First-principles data

Q: What does DFT-PBEsol give for SnTaNbO6 (space group Cm) (remark: without LO-TO splitting)?
A: The highest Γ-point phonon frequency is 806 1/cm.

Task: estimate the DFT-PBEsol result for Ba3Sb2O8 (space group R-3m) (remark: without LO-TO splitting).
Answer: highest Γ-point phonon frequency 750 1/cm

Task: estimate the PBE0 result for lithium hydrogen sulfide (LiHS) (space group Ama2) (lattice parameters set to LiHSe values) (remark: without LO-TO splitting).
Answer: highest Γ-point phonon frequency 2687 1/cm

Task: estimate the DFT-r2SCAN result for B4P2NSb (space group P-4m2) (remark: without LO-TO splitting).
Answer: highest Γ-point phonon frequency 838 1/cm

Q: What does PET-OMAD-S (machine-learned potential) give for CaBe2P2 (space group P-3m1) (remark: without LO-TO splitting)?
A: The highest Γ-point phonon frequency is 521 1/cm.

Task: estimate the HSE12 result for CaRuPtSi2 (space group I-4m2) (remark: without LO-TO splitting).
Answer: highest Γ-point phonon frequency 437 1/cm

Task: estimate the DFT-HSE06 result for La2Ni2Sn (space group Immm) (remark: without LO-TO splitting).
Answer: highest Γ-point phonon frequency 144 1/cm

Task: estimate the PET-MAD-S 1.6 (machine-learned potential) result for Cd5ZnS5Se (space group P3m1) (remark: without LO-TO splitting).
Answer: highest Γ-point phonon frequency 319 1/cm